Calculated properties

Compound, Space group, System, Theory, Remark, Result
the reaction Ru(Me-amd)2(CO)2* → Ru(Me-amd)2(CO)* + CO* on Al-terminated RuAl(100) precovered with 1.9 Me-amd per nm², -, "1.61 nm² cell, Me-amd: N,N'-dimethylacetamidinate", harmonic transition-state theory on rev-vdW-DF2, "this method missed its lab check on clean surfaces' barriers; any barrier to entering the layer is left out; DFT didn't follow the whole path; may be too fast, as any rise to the separated fragments isn't counted", "base-10 logarithm of the reaction probability per incident gas molecule at 300 °C, if not blocked by the layer -0.1"
a shorted capacitor of wurtzite Al0.67Sc0.33N (0001) between Pt(111) electrodes, -, "8 cation planes thick, ordered alloy with zigzag chains of the rarer cation, fcc Pt strained to fit the film, abrupt single-domain model, with Ga in place of all the outermost cations at its top interface, polarized toward the top interface, at the interface that the polarization points away from", r2SCAN+rVV10, not checked against measurements, "interfacial N–Pt contact density (N in the film, Pt in the electrode) 10.9 per nm²; shortest distance from a film nitrogen atom to an electrode platinum atom 2.09 Å; average N(film)–Pt(electrode) contact distance 2.12 Å; interfacial Sc–Pt contact density (Sc in the film, Pt in the electrode) 14.5 per nm²; shortest distance from a film scandium atom to an electrode platinum atom 2.67 Å; average Sc(film)–Pt(electrode) contact distance 3.32 Å"
Ti(CH3)2(ads) → Ti(CH3)(ads) + CH3(ads) on mixed-terminated (Si/Ti) Ti5Si3(0001), -, -, rev-vdW-DF2, the program warned about an electronic state, "d_TS(Ti-C), breaking bond 2.73 Å; absolute value of the transition-state imaginary frequency, frozen slab 59 cm⁻¹; Q_ads^TS (Bader, net) -0.08 e; zero-point energy correction to the forward activation energy -0.02 eV"
a-InZnO (In:Zn = 2:1), -, "In atom (bonded to 6 O; 2.95 Å from the defect) at interstitial H (charge -1; as a hydroxyl; nearest metals Zn at 2.4 Å, Zn at 2.5 Å, Zn at 2.5 Å, Zn at 2.6 Å and In at 3.0 Å)", r2SCAN meta-GGA, "such values missed their lab check, which had only other elements; a learned potential made the glass; it may ionize in a larger cell; metals trap two of the electrons, and in HSE06 such forms are almost never as stable as charge +1", ¹¹⁵In nuclear quadrupole coupling constant (C_Q) -260 MHz; EFG asymmetry parameter η 0.22
diamond cubic elemental silicon, "Fd-3m, cubic", "(Co_{i} + In_{Si}) complex, charge 0, spin 1, about C3v symmetry, nucleus: Si with 3 Si at 2.33 to 2.34 Å, 1 In at 2.59 Å and 1 Co at 2.80 Å, 2.8 Å from the atom with the most spin, mean of 3 alike", PBEsol on HSE06 geometries, -, Voronoi atomic spin population ρ 0.055 electrons
"α-cristobalite SiO2(101) with OSi(CH3)3 and OH surface densities of 2.4 and 2.4 nm⁻², respectively", -, "band of the symmetric Si-C stretch of CH3 bonded to Si (one mode per cell) at the reacting site after the step O-H* + SiMe3(NMe2) → O-SiMe3* + HNMe2, simulation cell of 1.6 nm²", r2SCAN+rVV10, "not checked against measurements; one of several forms of this termination; the product may have lower forms; less sure, as it couples to atoms that were held", infrared intensity per cell for polarization perpendicular to the surface 5.3 km/mol
reaction Ir(Cp)* + O* → Ir* + cyclo[CH(O)CHCHCHCH]* on Ir(100), -, -, optB88-vdW//rev-vdW-DF2, "the same calculation in rev-vdW-DF2 missed its lab check; the saddle is only one stage's, and another may be higher; DFT didn't follow the whole path; the saddle is mainly another motion than the bond's breaking", reaction barrier referenced to the separately adsorbed reactants 1.83 eV
O vacancy with added H near the interface of SiO2 on the polar faces of 4H-SiC (model 3), -, "d = 0.8 Å into a-SiO2 from interface 1, 4H-SiC(0001) Si face / a-SiO2", HSE06 hybrid DFT, one site in one model; its depth differs with its charge, "total spin magnetic moment (q = 0) 1 Bohr magnetons; H–Si bond length, the shortest bond of the H atom, in charge state 0 1.460 Å; partial charge of the hydrogen atom from intrinsic atomic orbitals, charge state 0 -0.17 e; max. Hirshfeld spin per atom (Si, q = 0) 0.54 Bohr magnetons"